First-principles data

SnGe3 (R-3), (11-20) slab, 10.3 Å slab | BLYP (remark: doubtful: it includes the strain energy of another functional's geometry) | surface energy per unit area 0.34 J/m²
Ga5N2PAs2 (R3m), (11-20) slab, 5.5 Å slab | WC (remark: doubtful: it includes the strain energy of another functional's geometry) | surface energy per unit area 0.59 J/m²
RuRhZnSn (F-43m), (110) surface, 4.4 Å film | r2SCAN+rVV10 | surface energy per unit area 2.02 J/m²
SrCrMn2F8 (Cmmm), (100) slab, 10.5 Å slab | MACE-MPA-0 (machine-learned potential) (remark: not the ground state) | surface energy per unit area 0.35 J/m²
Pd7Ag2 (P-31m), (10-10) surface, 8.3 Å film | PBEsol | surface energy per unit area 1.76 J/m²
Pb4GeTe5 (I4), (110) surface, 14.2 Å film | vdW-DF2 (remark: doubtful: it includes the strain energy of another functional's geometry) | surface energy per unit area 0.29 J/m²
NbPt2Pd6 (C2/m), (001) slab, 11.8 Å slab | HSE06 (remark: doubtful: it includes the strain energy of another functional's geometry) | surface energy per unit area 1.47 J/m²
Co3Pt5 (P4/mmm), (110) slab, 5.7 Å slab | HSE06 (remark: doubtful: it includes the strain energy of another functional's geometry) | surface energy per unit area 2.03 J/m²
Pt3Ni (I4/mmm), (100) slab, 5.7 Å slab | r²SCAN (remark: doubtful: it includes the strain energy of another functional's geometry) | surface energy per unit area 2.07 J/m²
In3GaAlSb5 (Imm2), (100) slab, 9.0 Å slab | LDA (remark: doubtful: it includes the strain energy of another functional's geometry) | surface energy per unit area 0.59 J/m²
NaLiZnTe2 (P3m1), (11-20) slab, 11.0 Å slab | MS-B86bl (remark: doubtful: it includes the strain energy of another functional's geometry) | surface energy per unit area 0.18 J/m²
Fe7GaAl4 (P-3m1), (10-10) surface, 3.5 Å film | PBEsol | surface energy per unit area 2.47 J/m²
YZr5Zn6 (Immm), (001) surface, 21.2 Å film | r²SCAN | surface energy per unit area 1.80 J/m²
bismuth tantalate (Cm), (010) slab, 5.9 Å slab | PBEsol | surface energy per unit area 0.53 J/m²
AlB2-type titanium diboride, (10-11) slab, 12.1 Å slab | PBEsol | surface energy per unit area 3.50 J/m²
B1 plutonium monoantimonide, (001) slab, 6.1 Å slab | r²SCAN | surface energy per unit area 0.51 J/m²
LaAuAs (P3m1), (11-20) slab, 6.6 Å slab | HSE06 (remark: doubtful: it includes the strain energy of another functional's geometry) | surface energy per unit area 0.87 J/m²
HgGa4As4S (R3m), (11-20) slab, 4.0 Å slab | MACE-MPA-0 (machine-learned potential) (remark: doubtful: the cells may differ in a second way, such as a distortion that only some of them made, so their differences needn't come from the stated change) | surface energy per unit area 0.39 J/m²
Nb4CrN5 (I4/m), (001) slab, 8.6 Å slab | MACE-MPA-0 (machine-learned potential) | surface energy per unit area 0.93 J/m²
half-Heusler MgPdSb, (110) slab, 6.6 Å slab | r²SCAN | surface energy per unit area 0.99 J/m²
Y2Ge3N4O3 (P-421m), (100) slab, 3.9 Å slab | HSEsol (remark: doubtful: it includes the strain energy of another functional's geometry) | surface energy per unit area 2.05 J/m²
HfTiN (P3m1), (11-20) slab, 9.3 Å slab | r²SCAN | surface energy per unit area 2.39 J/m²
Y3Pd2Ga3Ge (P-62m), (10-10) slab, 12.7 Å slab | PET-OMat-S (machine-learned potential) | surface energy per unit area 1.11 J/m²
Sb3Te2Se2 (C2/m), (110) surface, 12.2 Å film | r2SCAN+D3(BJ)-ATM (remark: doubtful: it includes the strain energy of another functional's geometry) | surface energy per unit area 0.28 J/m²
hafnium indium carbide (R3m), (11-20) slab, 8.2 Å slab | r²SCAN | surface energy per unit area 2.28 J/m²
La5Ag4Sn (P4/mmm), (101) surface, 14.6 Å film | r²SCAN | surface energy per unit area 0.94 J/m²
BaInTeO6 (P312), (11-20) slab, 10.9 Å slab | r²SCAN | surface energy per unit area 1.00 J/m²
BaPdZnAl (R3m), (11-20) slab, 10.9 Å slab | PBEsol | surface energy per unit area 0.91 J/m²
AuGa (P63/mmc), (10-10) slab, 10.0 Å slab | HSE06 (remark: doubtful: it includes the strain energy of another functional's geometry) | surface energy per unit area 0.77 J/m²
HfCuZn (P-62m), (10-10) slab, 11.7 Å slab | HSE12 (remark: doubtful: it includes the strain energy of another functional's geometry) | surface energy per unit area 2.29 J/m²
Ca6Zn5Ga (Cmmm), (010) slab, 7.6 Å slab | SG4 (remark: doubtful: it includes the strain energy of another functional's geometry) | surface energy per unit area 0.80 J/m²
In3Se (R-3m), (11-20) slab, 9.8 Å slab | PBEsol | surface energy per unit area 0.42 J/m²